First-principles data

When RuCo intermetallic (No. 166) is calculated with MACE-MPA-0 (machine-learned potential) (remark: not the ground state), the mean atomic volume is 13 Å³/atom.
When GeSi2 (P3m1) (-1% uniaxial strain along [0001]) is calculated with Tersoff (force field), the E(ε) − E(0) is 1.086 meV per atom and the applied uniaxial stress (σ > 0 for tension) is -1.667 GPa.
We ran r2SCAN on AlB2P2N (P3m1) and found that its mean atomic volume is 11 Å³/atom.
When InGaS2 (R3m) (-2% biaxial strain in the (0001) plane) is calculated with PBE+D3(BJ) (remark: without LO-TO splitting), the highest phonon wavenumber at q = 0 (without LO–TO splitting) is 336 cm-1.